The reaction OH* + BuSH → SBu* + H2O (BuSH = butanethiol) on a-MoO₃ surface (4.1 OH nm⁻²) representing the native oxide of molybdenum (1.46 nm² surface unit cell, gas-phase pressure of 10 Pa) was studied in transition-state theory on r²SCAN+rVV10 (remark: this method missed its lab check on sticking probabilities; one patch of a glass that a learned potential made; with estimated vibrations), where its log10 of the frequency factor for reaction of the adsorbed molecule in s⁻¹ at 250 °C equals 12.4 and its log10 of the surface reaction rate constant relative to the adsorbed state, k in s⁻¹, T = 250 °C equals 3.4.
The reaction Si-O + H2 → Si-H + H-O of one molecule with one Si-O bond in carbon-doped oxide (SiCOH) with one CH3 for every three Si (amorphous Si₃₀C₁₀O₅₅H₃₀ model) (for cleavage of one 1.63 Å bond selected for a low transition-state energy, where the attacked Si has 4 O neighbors and the departing O has 2 Si neighbors, with an Si–O–Si angle of 126°) was studied in rev-vdW-DF2 on r²SCAN+rVV10 geometries (remark: barely checked against measurements; the glass is a bond-switching model; probably about 0.2 eV too low, to judge by coupled cluster on molecules), where its transition state energy ETS (referenced to the free gas and pristine glass) equals 2.13 eV and its activation energy relative to the molecule's lowest-energy state next to the bond equals 2.25 eV.
Within DD-RSH-CAM, fluorine in an interstitial position in molybdenite (molybdenum disulfide) (space group P6₃/mmc) (remark: a lower state may be missing; this method missed its lab check) is found to have a q_max (stable charge states) of 1 e and a lower limit of the stable charge states of -1 e.
Within r²SCAN with HSE06 band edges, a tin-for-lead substitution in tetragonal perovskite lead titanate (under the most favourable growth conditions for the dopant, Δμ_Sn = -0.23 eV and Δμ_Pb = 0 eV relative to the elemental phases) (remark: not checked against measurements) is found to have a formation energy (charge +2, Fermi level at VBM) of -1.51 eV, a formation energy (charge 0, Fermi level at VBM) of 0.56 eV and a defect formation energy at mid-gap of 0.56 eV.
Within ωB97X-D3(BJ), gaseous TiCl3(OSiH3) (name: trichloro(siloxo)titanium) is found to have a Ti–Cl distance (center to ligand) of 2.176 Å, a titanium–oxygen distance of 1.736 Å, a chlorine–titanium–chlorine angle of 110 degrees and a bond angle ∠(Cl–Ti–O) of 109 degrees.
An In atom (bonded to 6 O; 3.60 Å from the defect) at an O vacancy (charge +2; the missing O was bonded to 4 Zn; nearest metals Zn at 1.9 Å, Zn at 2.3 Å, Zn at 2.3 Å, Zn at 2.6 Å and Zn at 3.1 Å) in amorphous In-Zn mixed oxide with a molar In-to-Zn ratio of 1:5 was studied in DFT (r2SCAN) (remark: such values missed their lab check, which had only other elements; a learned potential made the glass), where its QCC C_Q for In-115 equals 110 MHz and its electric field gradient asymmetry parameter equals 0.80.
Within BEEF-vdW on rev-vdW-DF2 geometries, an ordered monolayer of the carboxylic acid C19H38O2 (R-COOH → RCOO* + H*, R = octadecyl, H* on a surface anion) on clean (001) surface of monoclinic HfO₂ (remark: this kind of calculation missed its lab check; at one density or more, includes a rearrangement of the surface) is found to have a grafting density σ with the lower energy per molecule (tested at 2.53 and 3.79) of 2.53 molecules/nm².
Within DFT (r2SCAN), the Σ3 (111)[1-10] symmetric tilt grain boundary (coherent twin) in fcc Cu is found to have a shortest copper-copper distance of 2.53 Å.